- reactant complex of the gas-phase oxidative addition Ir(hfac)(CO) + CH3OH → IrH(CH3O)(hfac)(CO), singlet; hfac: hexafluoroacetylacetonate: ωB97X-D3(BJ) r(O–H) of the scissile bond 0.97 angstrom, Mayer bond order of the O–H bond broken in the reaction 0.93, iridium–oxygen distance for the bond that the reaction forms 2.10 angstrom, Mayer bond order (MBO) of the Ir–O bond created during the reaction 0.42, iridium–hydrogen distance for the bond that the reaction forms 2.51 angstrom, Mayer bond order (MBO) of the Ir–H bond created during the reaction 0.00